First-principles data

| formula | space group | system | functional | remark | WF [eV] |
|---|---|---|---|---|---|
| tetragonal AlIn<sub>2</sub>Zr | I4/mmm, No. 139 | (100) surface plane, t<sub>film</sub> = 4.1 Å | HSE06 | - | 4.0 |
| monoclinic Ag<sub>2</sub>Ba<sub>4</sub>N | P2<sub>1</sub>/m, No. 11 | (010) surface plane, t<sub>film</sub> = 11.5 Å | PBEsol | doubtful: the cells may differ in a second way, such as a distortion that only some of them made, so their differences needn't come from the stated change | 2.1 |
| SnFe<sub>3</sub>Ge | - | (10-11)-cut slab, about 8 Å thick, orientation given in the ordered crystal's axes, with cobalt in place of the outermost iron | r²SCAN | doubtful | 4.7 |
| hexagonal V<sub>2</sub>Ta | P6<sub>3</sub>/mmc, No. 194 | (10-10) surface plane, t<sub>film</sub> = 4.4 Å | HSE06 | - | 4.1 |
| Sc6PtTe2 | P-62m | (10-10) surface, 13.4 Å film | r²SCAN+SOC | - | 3.3 |
| MnAl | P4/mmm | (101) surface, 12.8 Å film | mBEEF | - | 4.8 |
| orthorhombic PtNb<sub>4</sub> | Fmmm, No. 69 | (100) surface plane, t<sub>film</sub> = 5.2 Å | PBEsol | - | 4.0 |
| tetragonal Ni<sub>2</sub>PdCo<sub>2</sub> | I4/mmm, No. 139 | (001) surface plane, t<sub>film</sub> = 8.8 Å | PBEsol | - | 4.8 |
| hexagonal PdHfSi | P-62m, No. 189 | (10-10) surface plane, t<sub>film</sub> = 13.2 Å | HISS | - | 4.3 |
| HfPtGe | Pnma | (001) surface, 7.6 Å film | HISS+SOC | - | 3.6 |
| tetragonal Y<sub>8</sub>Ca | I4/mmm, No. 139 | (110) surface plane, t<sub>film</sub> = 15.0 Å | PBEsol | - | 2.8 |
| Ba5Sr4Mg | P4/mmm | (101) surface, 8.6 Å film | HSE06 | - | 2.4 |
| Ir2CoZn | - | (110) film, about 8 Å thick | PBEsol | - | 5.2 |
| tetragonal InCuPt<sub>2</sub> | I4/mmm, No. 139 | (100) surface plane, t<sub>film</sub> = 8.1 Å | HSE12s | doubtful: the k-mesh, or the interpolation on it, may be too coarse | 4.6 |
| La6Co2N | C2/m | (010) surface, 3.8 Å film | WC | - | 1.3 |
| YbCu2Si2 | I4/mmm | (100) surface, 3.9 Å film | PBEsol | - | 4.1 |
| monoclinic Mo<sub>10</sub>Ta | C2/m, No. 12 | (100) surface plane, t<sub>film</sub> = 16.8 Å | r²SCAN | doubtful: the cell may not be fully relaxed | 3.7 |
| orthorhombic Nb<sub>5</sub>Ge | Cmmm, No. 65 | (010) surface plane, t<sub>film</sub> = 13.5 Å | r²SCAN | - | 4.9 |
| cubic Ga<sub>2</sub>Ti<sub>6</sub>O | Fm-3m, No. 225 | (111) surface plane, t<sub>film</sub> = 9.3 Å | PBEsol | - | 4.4 |
| orthorhombic BiSc<sub>5</sub>Te<sub>4</sub> | Immm, No. 71 | (010) surface plane, t<sub>film</sub> = 5.8 Å | LDA | - | 4.0 |
| Ge<sub>3</sub>O<sub>4</sub> | - | (010)-cut slab, approx. thickness 12 Å, Se instead of the outermost O | PBEsol | doubtful | 4.8 |
| HfSHBr | - | Nb substituting for Hf in a sheet, 1-in-9 replacement | LDA | doubtful | 5.2 |
| tetragonal Rh<sub>4</sub>Ir<sub>5</sub> | I4/mmm, No. 139 | (100) surface plane, t<sub>film</sub> = 12.1 Å | HISS | - | 4.4 |
| cubic InCuAuY | F-43m, No. 216 | (110) surface plane, t<sub>film</sub> = 4.8 Å | r²SCAN+SOC | - | 3.8 |